Simulation summary

Compound, Space group, System, Functional, Remark, Result
"TS2, oxidation of Zn-S by Br2 in water, cluster Zn(OH)(H2O)2-SH (model of ZnS)", -, "3 further explicit waters, etchant at 1 mol/L, multistep oxidation; at this point: Br-Br breaks and 2 H transfers", B3LYP-D4/C-PCM, -, Zn(central)–S(leaving) bond length 2.392 Å; absolute value of the imaginary frequency 758 cm-1
AsH3 on clean GaAs(110), -, 0.74 intact molecules per nm², RPBE-D3//r2SCAN+rVV10, the same calculation in r2SCAN+rVV10 missed its lab check, "E_slab+ads − E_slab − E_ads,free -0.49 eV"
reaction Co(iPr-amd)2(g) + SiH3N(CH3)2(g) → CoSi(s) + CH3NCH2(g) + 4 CH3CCH(g) + 2 CH3CN(g) + 8 H2(g) + N2(g), -, "iPr-amd: N,N'-diisopropylacetamidinate", ωB97M(2) with measured sublimation enthalpies and rev-vdW-DF2's formation energy of the solid, the same calculation in ωB97M-V missed its lab check, "change in enthalpy on reaction, ΔH, at 298 K 11.04 eV"
interstitial B at the Σ5 (310)[001] symmetric tilt grain boundary in θ-CuAl2, -, number of solute atoms per unit GB area = 1.1 nm⁻², r2SCAN meta-GGA, may include another fault beside the boundary, shortest B-Al contact 2.11 Å; shortest B-Cu contact 2.21 Å; dilation normal to the GB plane relative to the clean GB 0.06 Å
monoclinic HfO2, -, "Zr-Cu pair (Zr(Hf)–Cu(i)), charge +2, spin 1/2, about C1 symmetry, nucleus: Hf with 7 O at 2.04 to 2.23 Å and 1 Cu at 2.55 Å, 2.55 Å from the atom with the most spin, the higher in isotropic coupling's size of 2 such", r2SCAN on HSE06 geometries, hardly checked against measurements for such a metal; the isotropic part lacks core polarization, ¹⁷⁷Hf isotropic hyperfine parameter a_iso -5.87 MHz; dipolar ¹⁷⁷Hf hyperfine coupling constant T (A∥ = a_iso + 2T) -0.32 MHz
Sc(Me-amd)Cp2 adsorbed on Al/Sc-terminated Al3Sc(111) precovered with 2.5 CH3CH(CH2)CH3 per nm², -, "2.03 nm² cell, Me-amd: N,N'-dimethylacetamidinate", rev-vdW-DF2, this method missed its lab check on clean surfaces, chemisorption or physisorption energy (negative if bound) -1.37 eV; adsorption energy difference from the bare surface (positive if weaker) -0.11 eV
single Au adatom on uncoated MgO(100), -, -, GGA-PBEsol, the same calculation in r2SCAN+rVV10 missed its lab check on metal adatoms, adsorption energy referenced to the isolated gas-phase atom (negative if bound) -1.176 eV
Ti, P63/mmc, "S trapped at a vacancy, S next to 10 Ti", PBEsol on rescaled r2SCAN geometries, not checked against measurements, "interstitial S–vacancy binding energy without zero-point correction (positive = attractive) 1.68 eV; S–vacancy binding energy (relative to interstitial S, positive for attraction, with r2SCAN ZPE correction) 1.71 eV"
amorphous In-Ga-Zn-O (In:Ga:Zn = 3:1:1), -, "O atom (bonded to 3 In and 1 Zn; 3.02 Å from the defect) at an O vacancy holding one H (charge +1; as H on metal; the missing O was bonded to 2 In and 1 Ga; nearest metals Ga at 1.8 Å, In at 2.1 Å, In at 2.6 Å, In at 3.2 Å and In at 3.7 Å)", LAK on r2SCAN geometries, such values missed their lab check; a learned potential made the glass, ¹⁷O quadrupole coupling constant (C_Q) -3.72 MHz
In-As bond breaking by OH⁻(aq) in InAs modeled as an In(OH)2(H2O)-AsH2 cluster, -, "2 extra explicit H2O, [etchant] = 1 M, hydrolysis pathway", LC-ωPBE-D3(BJ)/SMD//B3LYP-D4, this method missed its lab check; includes the metal's uptake of water; the metal may hold too few waters, "Gibbs energy change ΔG for forming the prereaction complex from the separated reactants at 25 °C -42.5 kJ mol⁻¹; Int free energy relative to the separate reactants at 25 °C (bond broken, no new non-water group on the metal) 56.1 kJ mol⁻¹; G_rel of the 2nd TS (H transfer, 25 °C, reference: reactants at infinite separation) 66.7 kJ mol⁻¹; free energy of the product complex with respect to the isolated reactants at 25 °C -2.5 kJ mol⁻¹"
amorphous oxide of In and Ga in the atomic ratio 2:1, -, "O atom (neighbours In at 2.16 Å (which has 5 O), In at 2.18 Å (5 O), In at 2.24 Å (5 O), In at 2.44 Å (6 O); 2.33 Å from the defect) at an O vacancy holding one H (charge +1; as H on metal; the missing O was bonded to 2 In and 1 Ga; nearest metals Ga at 1.9 Å, In at 2.3 Å, In at 2.6 Å, In at 3.2 Å and In at 3.4 Å)", r2SCAN ΔSCF, "not checked against measurements; a learned potential made the glass; without the cell's charged background, about 0.2 eV higher per unit of positive charge", "EB(O 1s) − ⟨EB(O 1s, defect-free film)⟩ 0.39 eV"
α-quartz SiO2, -, "Si-site Ir (Ir(Si)), charge -1, spin 1, about C2 symmetry, nucleus: Si with 4 O at 1.60 to 1.62 Å, 3.03 Å from the atom with the most spin, mean of 2 alike", DD-PBE0 on HSE06 geometries, -, integrated spin magnetization in the atom's Voronoi volume 0.001 electrons
one Ca atom on free-standing monolayer 1T-PtS2 with one S vacancy in the upper face, -, at the transition state for passing through, r2SCAN+rVV10, -, "out-of-plane position relative to the sheet centre plane 1.52 Å; q_Bader(Ca) 1.49 e; Hirshfeld atomic spin moment, Ca 0.00 μ_B; total magnetisation 0.0 μ_B; closest Ca–Pt distance 2.69 Å; sheet deformation energy 3.82 eV"
reaction Ir(EtCp)(chd)* + O* → Ir(cyclo[C(CHCH3)CHCHCHCH])(chd)* + OH* on Ir(111) precovered with 7.4 O per nm², -, "1.61 nm² cell, chd: 1,3-cyclohexadiene", r2SCAN+rVV10//rev-vdW-DF2, "the same calculation in rev-vdW-DF2 missed its lab check on clean surfaces' barriers; includes a transfer of charge that depends on the cell, and is probably overstated; an adsorbed state may be short-lived", activation barrier from reactants adsorbed at infinite separation 1.06 eV
perovskite BaTiO3 with 4 Ba replaced by Pb in a supercell of 8 formula units, -, "single quasirandom supercell, fully relaxed at zero pressure, P42mc phase, pseudocubic lattice parameters a ≤ b ≤ c", r2SCAN+rVV10, not checked against measurements, "cell parameter a 3.929 Å; cell parameter along the b axis 3.929 Å; cell parameter along the c axis 4.118 Å; volume per f.u. 63.55 Å^3; ⟨B–X–B⟩ angle (B = octahedral cation, X = bridging anion) 170.3 °"
zircon-type ZrSiO4, -, "H-H pair (H(i)–H(i)), charge +1, spin 1/2, about C1 symmetry, nucleus: O with 1 Si at 1.62 Å and 2 Zr at 2.22 to 2.25 Å, 2.25 Å from the atom with the most spin", DD-PBE0 on HSE06 geometries, this charge is never the stable one, isotropic hyperfine parameter a for ¹⁷O 4.94 MHz; anisotropic ¹⁷O hyperfine coupling constant b (A∥ = a + 2b) -1.79 MHz; ¹⁷O CQ 2.97 MHz; integrated spin magnetization in the atom's Voronoi volume 0.033 electrons
ZrB2, P6/mmm, interstitial Pt (Pt(i)) diffusion, RPBE on r2SCAN geometries, not checked against measurements, "energy of the true interstitial relative to the lowest-energy configuration, in which it occupies a host site 3.94 eV"
isolated Cu adatom at the A-type step (square microfacet) of Os(0001), -, -, GGA-PBEsol, the same calculation in r2SCAN+rVV10 missed its lab check on metal adatoms, E_ads(step foot) relative to the gas-phase atom (negative = exothermic) -4.643 eV
free-standing (001) slab of polar orthorhombic (Pca21) Hf0.5Zr0.5O2 with 6 cation layers, -, "polar axis c, Hf and Zr in alternate planes, 1×2 cell, with 2 × (OH⁻ added on the positive face and H⁺ added on the negative face), doped with 1 Ta for Hf and 1 N for O per 53 Å² cell, dopants in the outermost cation layer at the polarization's negative face", PBEsol on r2SCAN+rVV10 geometries, not checked against measurements; sensitive to the arrangement of H, Δ[E_vac(+P face) − E_vac(−P face)] on doping -1.01 eV
clean bixbyite In2O3(111) surface, -, "surface In atom (bonded to 5 O, and to N of the adsorbate; 1.2 Å below the adsorbate-free surface's top heavy atom) beside intact adsorbed SiMe3(NMe2), surface concentration Γ = 0.56 nm⁻²", HSE06 ΔSCF on r2SCAN+rVV10 geometries, "its lab check passed, but had no case like this; its calibration, in a metal, may not carry over", BE(In 3d5/2) relative to E_vac of the surface prior to adsorption (single-line experimental calibration) 449.53 eV
an O vacancy with added 2 H near the interface of amorphous Al2O3 on amorphous SiO2, -, 2.6 Å into the amorphous Al2O3 from interface 1, HISS, one site in one model; a nearby site is lower; a lower state of another sort isn't counted; a lower structure may be missing; the passivant doesn't stay bonded at the defect; an unsure charge correction; not checked against measurements, "total binding energy with respect to 2 isolated H atoms (positive = stable), Fermi level at the a-Al2O3 valence band edge 10.58 eV"
zinc-blende GaP, F-43m, "vacancy of P next to interstitial H, charge +1, spin 1/2, about Cs symmetry, nucleus: Ga with 1 H at 1.60 Å and 3 P at 2.35 to 2.36 Å, 3.91 Å from the atom with the most spin", r2SCAN on HSE06 geometries, this charge is never the stable one; the isotropic part lacks core polarization; in a test radical the isotropic part was over 25% off the all-electron value, Fermi contact term for ⁶⁹Ga 421 MHz; ⁶⁹Ga anisotropic hyperfine parameter b (A∥ = a + 2b) 18.0 MHz
Ni3Si, Pm-3m, Si-site Al (Al(Si)), r2SCAN meta-GGA, -, Al Bader charge 2.12 e; local magnetic moment on Al 0.02 μ_B; V_rel 2.1 Å^3; nearest Al–Ni separation 2.48 Å
Mo2N, I41/amd, Mo-site Pt (Pt(Mo)), RPBE on r2SCAN geometries, "not checked against measurements; the host's order may not be its lowest; the perfect host can distort, which makes this less sure; may not be converged with the cell's size", solution energy of Pt relative to bulk Pt and bulk Mo 0.93 eV